Compound & Symmetry & Case & Functional & Remark & Work function [eV] \\
\hline
AlIr₄ & - & slab model of the (100) surface, ~9 Å thick ({310} of the parent cubic lattice), outermost Ir replaced by Cu & BEEF-vdW & - & 4.9 \\
Ga₃Co₄Hf₂ & C2/m, #12 & (010)-oriented surface, d_slab = 8.6 Å & hybrid DFT (HSE06) & doubtful & 4.2 \\
ZnZr₂Y & P4mm, #99 & (110)-oriented surface, d_slab = 9.3 Å & BEEF-vdW & - & 3.6 \\
Fe4PtNi & - & (110) film, about 8 Å thick (on the ordered crystal's own axes), with Co for the outermost Fe & HSEsol & - & 4.6 \\
W₅NbTa₂ & I4/mmm, #139 & (100)-oriented surface, d_slab = 6.8 Å & DFT (r2SCAN) & - & 4.8 \\
AlGaZn₂Ca & - & slab model of the (100) surface, ~10 Å slab cut parallel to the {100} planes of the tetragonal parent structure & hybrid DFT (HSE06) & - & 4.0 \\
Ta₂HfTe₆ & C2/m, #12 & freestanding sheet, layer number N = 1 & DFT (r2SCAN) & - & 4.7 \\
Ga₂Sc₃N₅ & - & slab model of the (001) surface, ~8 Å thick ({110} of the parent cubic lattice), outermost N replaced by P & DFT (r2SCAN) & doubtful & 4.5 \\
Ba2PtAl & R3m & (11-20) surface, 8.9 Å film & HSEsol & - & 2.6 \\
Ag₅Pd₄ & I4/mmm, #139 & (001)-oriented surface, d_slab = 6.0 Å & SOGGA & - & 4.7 \\
In₃AuYb₃Ge₂ & P6̄2m, #189 & (101̄0)-oriented surface, d_slab = 12.6 Å & DFT (r2SCAN) & - & 3.2 \\
Mn₅Nb₄Ta & P4/mmm, #123 & (101)-oriented surface, d_slab = 5.9 Å & N12 & - & 3.6 \\
HfBe₂ & P6/mmm, #191 & (112̄0)-oriented surface, d_slab = 3.8 Å & optB86b-vdW & - & 4.4 \\
AlCo₆Fe₅ & - & slab model of the (001) surface, ~12 Å thick ({110} of the parent cubic lattice), outermost Co replaced by Cu & DFT (r2SCAN) & - & 5.0 \\
Ti2ZrMoTe8 & P2/m & sheet, 2 layers & DFT (LDA) & not the ground state; doubtful & 5.1 \\
WHfS₄ & P2₁, #4 & (100)-oriented surface, d_slab = 5.6 Å & HSE03 & doubtful & 5.5 \\